Simulation summary

With r2SCAN+U, we obtain for F6FeNa2Sn in P1 an electron effective mass of 0.87 m_e.

Calculations on Cl6CsTl2Tm in R3 with r2SCAN+rVV10 yield an electron effective mass of 1.00 m_e.